Simulation summary

PdMoTa2 (P4/mmm)
functional: OFR2
average DOS within approximately ±0.4 eV of the Fermi level: 0.810 states/eV per atom

ordered Rb0.5K1.5NaBi (P3m1)
functional: r²SCAN
lattice constant a: 5.741 Å
lattice parameter c: 11.37 Å

MnAl (P4/mmm), (101) surface, 8.5 Å film
functional: HISS
remark: doubtful
work function: 4.6 eV

Ni4PtPdCo8 (Pm)
functional: PET-OMat-S (machine-learned potential)
bulk modulus: 178 GPa

BeRbCl3 (Cmc21)
functional: GGA-PBEsol
conduction-band effective mass: 0.44 m_e

NbTi2CN2 (I4/mmm), neutral carbon vacancy defect, 30 atoms/cell
functional: GGA-PBEsol
average DOS within approximately ±0.4 eV of the Fermi level: 0.407 states/eV per atom

ScSr2SbO6 (I4/m), neutral strontium vacancy defect, 30-atom supercell, referenced to the pure elements
functional: GGA-PBEsol
remark: doubtful
E_f: 9.3 eV

WYN3 (Pm), carbon replacing nitrogen (site 2 of 3), substitution level 1/21
functional: r²SCAN
lattice constant a: 4.059 Å
b-axis length: 3.626 Å
lattice parameter c: 5.574 Å
mean separation between the doped site and its nearest neighbour (NN): 1.859 Å
volume change per atom: 0.671 %

Al3AuRu2, slab model of the (110) surface, film thickness ~11 Å, plane indexed on the ordered lattice, Mg replacing the outermost Al atoms
functional: HSE
average DOS within approximately ±0.2 eV of the Fermi level: 0.404 states/eV per atom

(001) Al2Zr3O surface (P4132), 3.7 Å thick layer
functional: GGA-PBEsol
average DOS within approximately ±0.2 eV of the Fermi level: 1.031 states/eV per atom

ZnTlCl3 (C2/m)
functional: GGA-PBEsol
formation energy: -1.1 eV per atom

ordered Ga0.625Al0.375As0.125Sb0.875 (Pmm2), neutral gallium vacancy defect (site 2 of 3), 32-atom supercell, referenced to the pure elements
functional: LDA
remark: doubtful: it includes the strain energy of another functional's geometry
E_f: 2.1 eV

(100) Bi3La surface (I4/mmm), 11.8 Å thick layer
functional: r²SCAN
surface energy σ: 0.5 J/m2

(11-20) Nb4B2SnAs surface (P-6m2), 8.3 Å thick layer
functional: GGA-PBEsol
work function: 4.0 eV

Zn4SSe3 (Cm), neutral Se vacancy (site 2 of 3), 32-atom cell, from the pure elements
functional: LDA
remark: doubtful: it includes the strain energy of another functional's geometry
E_f: 3.7 eV

(100) Au2Ca2Ba surface (I4/mmm), 9.6 Å thick layer
functional: r²SCAN
surface energy σ: 0.5 J/m2